Computed values

Nb6 Sn1 Ti2 (#12) / r2SCAN / optical dielectric constant (real part, 633 nm): -3.9 / imaginary relative permittivity (2nk) at 633 nm: 25
C11H15N3O3 (P-1) / r²SCAN+rVV10 / electron effective mass m*: 3.40 m0
Ag1 Au6 Ba2 Bi1 (#12) / r2SCAN / plasma frequency: 3.20 eV / vF,rms: 5.72 ×10⁵ m/s / product of resistivity and mean free path: 30.0 ×10⁻¹⁶ Ω m² / smallest principal plasma frequency: 1.94 eV / plasma frequency along the direction where it is highest: 3.76 eV / ρλ product along the best axis: 22.5 ×10⁻¹⁶ Ω m²
In6 Mg5 (#12) / r2SCAN / optical dielectric constant (real part, 633 nm): -32 / imaginary relative permittivity (2nk) at 633 nm: 21
Li2 Mo1 Na2 O4 (#2) / r²SCAN+U / mh at 17° to the (001) plane normal: 2.6 m0 / hole effective mass mh* at 19° from [100]: 42 m0
NiPd14Au (Amm2) / r2SCAN / ΔHf: 0.01 eV atom⁻¹
tetragonal Y2Ge2O7 / r2SCAN / Y 4d PDOS per atom integrated over occupied states: 1.1 / band center ε_4d − E_VBM of occupied Y states: -2.27 eV / Ge 4s PDOS per atom integrated over occupied states: 0.5 / band center ε_4s − E_VBM of occupied Ge states: -6.52 eV / Ge 4p PDOS per atom integrated over occupied states: 1.0 / band center ε_4p − E_VBM of occupied Ge states: -3.46 eV
Hf1 La3 N4 (#31) / r2SCAN / Fermi-level DOS projected onto La 5d orbitals (per eV per La atom): 0.31 / Fermi-level DOS projected onto La 4f orbitals (per eV per La atom): 0.063 / Fermi-level DOS projected onto Hf 5d orbitals (per eV per Hf atom): 0.11 / Fermi-level DOS projected onto N 2p orbitals (per eV per N atom): 0.037